We ran r2SCAN+rVV10 on Bi₂O₂Se(103) covered by PrOCl(001) and found that its work of separation (WoS) is 0.50 J/m^2, its closest atomic contact across the interface is 2.92 Å and its interfacial dipole shift is 0.50 eV. We ran r2SCAN+rVV10 on the ZnSiAs₂(110)/BeTe(110) heterojunction (remark: not checked against measurements) and found that its ΔEv (film relative to the substrate) is 0.11 eV and its ΔEc (film relative to the substrate) is -0.60 eV. When a-Al₀.₅Hf₀.₅O₁.₅N₀.₁₇ on GaP is calculated with r2SCAN with hybrid band edges (remark: a learned potential made the glass; this method failed its lab check), the conduction-band offset ΔEc (insulator relative to the semiconductor) is 1.646 eV and the valence-band offset ΔEv (hole barrier) is 1.864 eV. We ran a dielectric-dependent hybrid+SOC on LaScO3/BaZr0.75Ti0.25O3 on BaZr0.75Ti0.25O3(001) (remark: this method failed a lab check: barrier for electrons) and found that its ΔEc (second layer relative to the first layer) is -1.830 eV.